With r²SCAN, we obtain for the (100) facet of AuGe2Si21O48 (No. 5) (remark: may be polar) a surface energy per unit area of 1.6 J/m^2.
Calculations on the (301) facet of Bi12Rh4Sr (No. 204) with r2SCAN+rVV10 yield a surface energy per unit area of 0.9 J/m^2.
With r²SCAN, we obtain for the (02-3) surface of Sr8CeZr7O24 (P-1) a surface energy per unit area of 1.2 J/m^2.
Calculations on the (031) facet of Rh5Fe2Ge (No. 55) with r²SCAN yield a surface energy per unit area of 2.2 J/m^2.
Calculations on the (121) facet of BeAg2SiTe4 (No. 82) with r2SCAN+rVV10 yield a surface energy per unit area of 0.5 J/m^2.
With r²SCAN, we obtain for the (011) facet of SnTa (No. 71) a surface energy per unit area of 0.6 J/m^2.
Calculations on the (1-10) facet of SnMn8Sr8Na7H48 (No. 8) with r²SCAN yield a surface energy per unit area of 0.4 J/m^2.
Calculations on the (221) facet of CsCl-type ZnAg with r²SCAN yield a surface energy per unit area of 1.1 J/m^2.
Calculations on the (111) surface of MgNi3C (Pm-3m) with r²SCAN yield a surface energy per unit area of 1.8 J/m^2.
With r²SCAN, we obtain for the (001) facet of Sn7Rh2Sr3 (No. 65) a surface energy per unit area of 0.8 J/m^2.
Calculations on the (10-1) facet of Bi5InCd2 (No. 12) with r2SCAN+rVV10 (remark: perhaps lowered by a distortion) yield a surface energy per unit area of 0.3 J/m^2.
Calculations on the (010) surface of Sc15Mo8ReO48 (Fmm2) with r²SCAN (remark: may be polar) yield a surface energy per unit area of 0.8 J/m^2.
Calculations on the (112) surface of In2AsP (P-4m2) with r2SCAN+rVV10 yield a surface energy per unit area of 0.8 J/m^2.
With r²SCAN, we obtain for the (01-15) facet of BaCO3 (No. 160) a surface energy per unit area of 0.5 J/m^2.
With PBEsol, we obtain for the (10-11) facet of InTi2N (No. 194) a surface energy per unit area of 1.8 J/m^2.
Calculations on the (331) facet of half-Heusler PdMgSb with r²SCAN yield a surface energy per unit area of 1.0 J/m^2.
With r²SCAN, we obtain for the (011) facet of VSr2Cl6 (No. 14) a surface energy per unit area of 0.3 J/m^2.
Calculations on the (001) facet of GaCuNb (No. 38) with r²SCAN yield a surface energy per unit area of 2.0 J/m^2.
Calculations on the (110) surface of Ba4Mg(CN2)4F2 (I-4) with r²SCAN (remark: may be polar) yield a surface energy per unit area of 1.0 J/m^2.
With r²SCAN, we obtain for the (132) facet of AlPt3Fe2 (No. 65) a surface energy per unit area of 1.6 J/m^2.
With r2SCAN+rVV10, we obtain for the (230) surface of CdIn2GeN4 (Pmn21) a surface energy per unit area of 1.7 J/m^2.
Calculations on the (11-21) facet of Al2FeZr6 (No. 189) with r2SCAN+rVV10 yield a surface energy per unit area of 1.9 J/m^2.
Calculations on the (311) facet of AsSe2 (No. 12) with r2SCAN+D4 yield a surface energy per unit area of 0.3 J/m^2.
Calculations on the (110) facet of TiHfBa2O6 (No. 225) with r²SCAN yield a surface energy per unit area of 1.3 J/m^2.